Computed values

V_O–H complex near the SiO2/polar GaN interface, 5.8 Å inside the a-SiO2 layer, measured from interface 1 with the Ga-face (0001) of GaN | hybrid DFT (HSE06) (remark: one site in one model; not checked against measurements) | E_b (>0 bound) vs. interstitial H at 3.9 Å in a-SiO2, E_F = E_CBM(GaN): 0.77 eV